Simulation summary

Within PBEsol, Mg3Gd (Fm-3m) (remark: not the ground state) is found to have an E_form of -0.09 eV atom⁻¹. Within HSE06, neutral iridium on the rhodium site in Y2IrRh (P4/mmm) (32-atom cell) is found to have a N(E) within ~0.4 eV of E_F of 0.331 states/eV per atom. the CeIr2Ge2(100) surface (P4/nmm) (8.4 Å film) was studied in PBEsol, where its surface energy γ equals 1.56 J/m^2. Within HSE06, the (101) surface of Pd3CuGa2 (P4/mmm) (11.7 Å film) is found to have a calculated E_gap of 0.00 eV. the GaAl2P3(110) surface (C222_1) (10.4 Å film) was studied in LDA, where its calculated E_g^dir equals 1.073 eV. Within PBEsol, the (100) surface of VNiSi (Pnma) (8.9 Å film) is found to have a nearest-neighbor distance averaged over all atoms of 2.313 Å, a vertical distance between the film's topmost and bottommost nuclei of 8.586 Å and a minimum interatomic distance of 2.216 Å. Within r2SCAN, Mo substituting for Ge in stannite Cu2CdGeSe4 (I-42m) (1 in 5) is found to have a total spin magnetic moment of the cell of 2 Bohr magnetons and a highest spin magnetic moment among all atomic sites of 1.441 Bohr magnetons. MgHfZrAg (P4mm) was studied in r2SCAN+SOC (remark: doubtful: it includes the strain energy of another functional's geometry), where its E_form equals -0.11 eV atom⁻¹. Within mBJ, indium-site silicon (site 5 of 5) in In7GaS8 (Pm) (7.14% Si) is found to have a calculated max. energy gap near E_F of 1.929 eV and a calculated HOMO-LUMO gap of 0.000 eV. Within PBEsol, gallium-site aluminum in Ta2Fe3Ga (P6_3/mmc) (1 in 6) is found to have a N(E) within ~0.4 eV of E_F of 0.890 states/eV per atom, an electron spin polarization in an energy window around E_F of 5.82 %, a total spin magnetic moment of the cell of 26.22 Bohr magnetons and a highest spin magnetic moment among all atomic sites of 1.557 Bohr magnetons. A two-dimensional crystal of Te2O3F2 (P-1) (2 layers) was studied in r2SCAN+D3(BJ), where its energy of cleavage equals 0.55 J/m^2. LaMn3Ge2 (P63/mmc) was studied in r2SCAN, where its cell parameter a equals 4.307 Å and its unit-cell edge length c equals 14.24 Å. Sr2ZnNAs (P2_1/m) was studied in PBEsol, where its atomic volume equals 22.1 Å3/atom. the LaYBC2(100) surface (I4mm) (11.2 Å film) was studied in HSE12 (remark: doubtful: the cells may differ in a second way, such as a distortion that only some of them made, so their differences needn't come from the stated change), where its work function equals 3.73 eV. Tellurium-site chlorine in CuAlSeTe (Cc) (1 in 8) was studied in HSE06 (remark: doubtful: it includes the strain energy of another functional's geometry), where its substitution energy equals 1.30 eV. the In4GaTe3Se2(11-20) surface (R-3m) (4.2 Å film) was studied in r2SCAN, where its surface energy γ equals 0.14 J/m^2.